titanium, slab model of the (10-10) surface, slab thickness of about 14 Å
functional: DFT-PBEsol
calculated band gap: 0.00 eV

Au2InGa2 (space group P63/mmc), neutral Ga vacancy, 30-atom cell, from the pure elements
functional: DFT (r2SCAN)
formation energy E_f: 0.99 eV